1. HfO<sub>2</sub> in the tetragonal P42/nmc phase with 6.25% strontium and 6.25% tungsten substitution on the cation sublattice, no applied stress, one SQS realization with cell contents Hf<sub>28</sub>Sr<sub>2</sub>W<sub>2</sub>O<sub>64</sub>: r2SCAN (remark: the same calculation in r2SCAN+rVV10 missed its lab check; the tetragonal cell is distorted, and is tetragonal only on average) mean static permittivity (at fixed strain) 28.6, lowest principal static permittivity (at fixed strain) 24.8, middle principal static permittivity (at fixed strain) 28.5, highest principal static permittivity (at fixed strain) 32.6
2. Si/Sn co-substituted ZrO<sub>2</sub> (monoclinic, P21/c) with cation fractions of 3.12% and 3.12%, respectively, no applied stress, one SQS realization with cell contents Zr<sub>30</sub>SiSnO<sub>64</sub>: PBEsol mean static permittivity (at fixed strain) 20.0, lowest principal static permittivity (at fixed strain) 16.7, middle principal static permittivity (at fixed strain) 20.5, highest principal static permittivity (at fixed strain) 22.7
3. (Bi, Sc) co-substituted perovskite SrTiO<sub>3</sub> (1 Bi on Sr sites and 1 Sc on Ti sites per 8 formula units), one quasi-random cell, stress-free, space group R3, pseudocubic axes a ≤ b ≤ c, single domain at 0 K and fixed strain: PBEsol (remark: the same calculation in r2SCAN+rVV10 missed its lab check; the cell is polar, so this may be a frozen ferroelectric's response; omits the quantum motion that keeps real SrTiO3 non-polar) mean static permittivity 65.4, static permittivity along a 65.4, static permittivity along b 65.4, static permittivity along c 65.4
4. (Ga, Ta) co-doped SrZrO<sub>3</sub> perovskite (1 Ga and 1 Ta on Zr sites per 8 f.u.), most stable configuration found, fully relaxed (zero stress), space group P-1, a ≤ b ≤ c in pseudocubic setting, single domain, clamped, 0 K: LDA (remark: the same calculation in r2SCAN+rVV10 missed its lab check) mean static permittivity 36.2, static permittivity along a 35.3, static permittivity along b 33.2, static permittivity along c 40.1
5. polar orthorhombic (space group No. 29) Hf<sub>0.5</sub>Zr<sub>0.5</sub>O<sub>2</sub> co-substituted with Gd (6.25% of cation sites) and Ti (3.12% of cation sites) plus compensating O-site vacancies (1.56% of O sites), no applied stress, one SQS realization with cell contents Zr<sub>15</sub>Hf<sub>14</sub>Gd<sub>2</sub>TiO<sub>63</sub>: HSE06 mean static permittivity (at fixed strain) 25.6, static permittivity along the long axis a (at fixed strain) 20.4, static permittivity along b (at fixed strain) 25.8, static permittivity along the polar axis c (at fixed strain) 30.8
6. anatase TiO2 with 1 S for O in 16 formula units, stress-free, space group P1, the ideal anatase cell's axes a ≤ b, single domain at 0 K and fixed strain: PBEsol (remark: the same calculation in r2SCAN+rVV10 missed its lab check; functionals give different space groups; the cell is polar, so this may be a frozen ferroelectric's response) mean static permittivity 55.2, static permittivity along a 52.5, static permittivity along b 81.0, static permittivity along c 32.2
7. Mg-doped tetragonal (P42/nmc) Hf<sub>0.75</sub>Zr<sub>0.25</sub>O<sub>2</sub> with Mg on 6.25% of cation sites and compensating vacancies on 3.12% of O sites, no applied stress, one SQS realization with cell contents Hf<sub>23</sub>Zr<sub>7</sub>Mg<sub>2</sub>O<sub>62</sub>: r2SCAN (remark: the same calculation in r2SCAN+rVV10 missed its lab check; the tetragonal cell is distorted, and is tetragonal only on average) mean static permittivity (at fixed strain) 30.2, lowest principal static permittivity (at fixed strain) 19.9, middle principal static permittivity (at fixed strain) 31.5, highest principal static permittivity (at fixed strain) 39.2
8. ZrO<sub>2</sub> (polar orthorhombic, No. 29) doped with Ba and Nb on 6.25% and 12.5% of the cation sites respectively, no applied stress, one SQS realization with cell contents Zr<sub>26</sub>Nb<sub>4</sub>Ba<sub>2</sub>O<sub>64</sub>: r2SCAN mean static permittivity (at fixed strain) 30.6, static permittivity along the long axis a (at fixed strain) 25.9, static permittivity along b (at fixed strain) 33.9, static permittivity along the polar axis c (at fixed strain) 31.9